Computed values

* Zn₂SeCl₂ (space group I4̄m2, no. 119): r2SCAN+rVV10 hole mass in the heaviest direction 7.88 mₑ, holes' distance to the next band at their edge 0.00 eV, electrons' least distance to the next band, among the states near their edge 1.85 eV, holes' least distance to the next band, among the states near their edge 0.00 eV, distance from the electrons' edge to the other spin's 0.00 eV, distance from the holes' edge to the other spin's 0.00 eV
* Mg₂GaSbO₆ (space group R3, no. 146): DFT-r2SCAN hole mass in the heaviest direction 3.75 mₑ, holes' distance to the next band at their edge 0.17 eV, electrons' least distance to the next band, among the states near their edge 4.39 eV, holes' least distance to the next band, among the states near their edge 0.03 eV
* CsHg2I5 (space group I4/mcm): r2SCAN+rVV10 hole mass in the heaviest direction 7.41 mₑ, holes' distance to the next band at their edge 0.00 eV, electrons' least distance to the next band, among the states near their edge 0.81 eV, holes' least distance to the next band, among the states near their edge 0.00 eV
* Cs₂Ge₂IBr₅ (space group Pm, no. 6): r2SCAN+rVV10 hole mass in the heaviest direction 0.20 mₑ, holes' distance to the next band at their edge 1.54 eV, electrons' least distance to the next band, among the states near their edge 0.15 eV, holes' least distance to the next band, among the states near their edge 1.44 eV, distance from the electrons' edge to the other spin's 0.00 eV, distance from the holes' edge to the other spin's 0.00 eV
* Rb₃TlF₄ (space group Pm3̄m, no. 221): DFT-r2SCAN hole mass in the heaviest direction 0.71 mₑ, holes' distance to the next band at their edge 2.18 eV, electrons' least distance to the next band, among the states near their edge 0.89 eV, holes' least distance to the next band, among the states near their edge 2.03 eV, mean mass of the heavier carrier 0.74 mₑ, ratio of the heavier carrier's mean mass to the lighter one's 1.03
* LiCa₃Ag₂P₃ (space group Amm2, no. 38): DFT-r2SCAN hole mass in the heaviest direction 0.67 mₑ, holes' distance to the next band at their edge 0.52 eV, electrons' least distance to the next band, among the states near their edge 0.68 eV, holes' least distance to the next band, among the states near their edge 0.43 eV, mean mass of the heavier carrier 0.27 mₑ
* Ba3Pb5S8 (space group Pmm2): r2SCAN+rVV10 hole mass in the heaviest direction 0.64 mₑ, holes' distance to the next band at their edge 0.13 eV, electrons' least distance to the next band, among the states near their edge 0.00 eV, holes' least distance to the next band, among the states near their edge 0.00 eV, distance from the electrons' edge to the other spin's 0.00 eV, distance from the holes' edge to the other spin's 0.00 eV
* K₄BaP₂Se (space group I4/mcm, no. 140): r2SCAN+rVV10 (remark: or more) hole mass in the heaviest direction 50 mₑ
* NbOBr₂ (niobium oxydibromide) (space group C2, no. 5): r2SCAN+rVV10 hole mass in the heaviest direction 31.76 mₑ, holes' distance to the next band at their edge 1.51 eV, electrons' least distance to the next band, among the states near their edge 0.31 eV, holes' least distance to the next band, among the states near their edge 1.16 eV, electron mass in the lightest direction within the layers 0.48 mₑ, ratio of the heaviest to the lightest electron mass within the layers 2.7
* InGa₂Se₃ (space group Cm, no. 8): r2SCAN+rVV10 hole mass in the heaviest direction 1.68 mₑ, holes' distance to the next band at their edge 1.26 eV, electrons' least distance to the next band, among the states near their edge 0.74 eV, holes' least distance to the next band, among the states near their edge 1.16 eV, distance from the electrons' edge to the other spin's 0.00 eV, distance from the holes' edge to the other spin's 0.00 eV
* NaMn₂AuAs₂ (space group I4mm, no. 107): r2SCAN+rVV10 hole mass in the heaviest direction 1.41 mₑ, holes' distance to the next band at their edge 0.24 eV, electrons' least distance to the next band, among the states near their edge 0.38 eV, holes' least distance to the next band, among the states near their edge 0.17 eV
* Sr₂NbO₃N (space group Immm, no. 71): a calculation of effective masses (r2SCAN on HSE06's structure, without spin-orbit coupling) hole mass in the heaviest direction 19.12 mₑ, holes' distance to the next band at their edge 1.19 eV, electrons' least distance to the next band, among the states near their edge 1.07 eV, holes' least distance to the next band, among the states near their edge 1.12 eV, distance from the electrons' edge to the other spin's 0.00 eV, distance from the holes' edge to the other spin's 0.00 eV
* Na3PS4 (space group I-43m): r2SCAN+rVV10 hole mass in the heaviest direction 1.29 mₑ, holes' distance to the next band at their edge 0.00 eV, least vertical distance from the electrons' band to the next, near its edge 1.94 eV, holes' least distance to the next band, among the states near their edge 0.00 eV
* SrZnO₂ (strontium zincate) (space group Pnma, no. 62): DFT-r2SCAN hole mass in the heaviest direction 43.39 mₑ, holes' distance to the next band at their edge 0.01 eV, electrons' least distance to the next band, among the states near their edge 1.27 eV, holes' least distance to the next band, among the states near their edge 0.00 eV
* Tl₂SrS₂ (space group R3̄m, no. 166): DFT-r2SCAN hole mass in the heaviest direction 0.67 mₑ, density-of-states mass of the holes 0.45 mₑ, holes' distance to the next band at their edge 1.20 eV, holes' least distance to the next band, among the states near their edge 1.10 eV, mean mass of the heavier carrier 1.01 mₑ
* NaCl-type baria: DFT-r2SCAN hole mass in the heaviest direction 1.035 mₑ, holes' distance to the next band at their edge 0.24 eV
* kyawthuite (bismuth antimonate): DFT-r2SCAN hole mass in the heaviest direction 9.95 mₑ, holes' distance to the next band at their edge 0.26 eV, electrons' least distance to the next band, among the states near their edge 0.74 eV, holes' least distance to the next band, among the states near their edge 0.10 eV
* CuI (copper monoiodide) (space group P3̄m1, no. 164): DFT-r2SCAN hole mass in the heaviest direction 2.82 mₑ, holes' distance to the next band at their edge 0.00 eV, electrons' least distance to the next band, among the states near their edge 1.41 eV, holes' least distance to the next band, among the states near their edge 0.00 eV, mean electron mass within the layers in r2SCAN 0.32 mₑ; vs experiment: CuI (F-43m): hole mass = 1.4 m_e (from emission band temperature shift, exciton-electron collision emission)
* Rb₂ZrBr₆ (space group Fm3̄m, no. 225): r2SCAN+rVV10 hole mass in the heaviest direction 1.48 mₑ, holes' distance to the next band at their edge 0.00 eV, electrons' least distance to the next band, among the states near their edge 0.00 eV, holes' least distance to the next band, among the states near their edge 0.00 eV, mean mass of the heavier carrier 1.81 mₑ, ratio of the heavier carrier's mean mass to the lighter one's 1.23
* In₂IBr (space group P4/mmm, no. 123): r2SCAN+rVV10 hole mass in the heaviest direction 0.38 mₑ, holes' distance to the next band at their edge 1.44 eV, electrons' least distance to the next band, among the states near their edge 0.05 eV, holes' least distance to the next band, among the states near their edge 0.97 eV, mean mass of the heavier carrier 0.38 mₑ
* Cd₃In₂Te₆ (space group R3, no. 146): DFT-r2SCAN hole mass in the heaviest direction 1.612 mₑ, holes' distance to the next band at their edge 0.03 eV, mean mass of the heavier carrier 1.14 mₑ
* SrBi2O4 (space group C2/m): DFT-PBEsol hole mass in the heaviest direction 13.85 mₑ, density-of-states mass of the holes 3.36 mₑ, holes' distance to the next band at their edge 0.37 eV, holes' least distance to the next band, among the states near their edge 0.13 eV
* TlSmSe₂ (space group R3̄m, no. 166): r2SCAN+rVV10 hole mass in the heaviest direction 0.40 mₑ, density-of-states mass of the holes 0.30 mₑ, holes' distance to the next band at their edge 1.11 eV, holes' least distance to the next band, among the states near their edge 1.02 eV
* Ga₄As₃P (space group P4̄3m, no. 215): r2SCAN+rVV10 hole mass in the heaviest direction 0.37 mₑ, holes' distance to the next band at their edge 0.00 eV, electrons' least distance to the next band, among the states near their edge 0.16 eV, holes' least distance to the next band, among the states near their edge 0.00 eV, distance from the electrons' edge to the other spin's 0.00 eV, distance from the holes' edge to the other spin's 0.00 eV